Computed values

Crystal & Symmetry & Method & Band gap by HSE06 [eV] \\
\hline
TlCrS$_{2}$ (thallium chromium sulfide) & R3m, no. 160 & DFT-HSE06 & 0.40 \\
EuClF & P4/nmm, no. 129 & DFT-HSE06 & 3.12 \\
ThCrAsO & P4/nmm & DFT-HSE06 & 0.00 \\
Ti$_{2}$VO$_{5}$ (titanium vanadium oxide) & Cmcm, no. 63 & DFT-HSE06 & 0.00 \\